First-principles data

We ran optB88-vdW on rev-vdW-DF2 geometries on an ordered monolayer of the sulfonic acid C12H26O3S (R-SO3H → RSO3* + ½ H2, R = dodecyl) on bare Co(0001) (4.76 molecules per nm², 1 per cell) (remark: not checked against measurements; uncertain by about 0.2 μB) and found that its spin moment change Δms of the FM slab on coating is 0.0 μB per molecule.